{"formula": "hexagonal lanthanum sesquioxide", "sg": "P-3m1", "case": "Zr_La–Al_La pair, net charge +1, C1 with pseudo-Cs symmetry", "xc": "r2SCAN", "mean separation of the defect's aluminum atom from 4 neighbouring oxygen atoms [Å]": 1.797, "total spin moment m_spin [μ_B]": 0}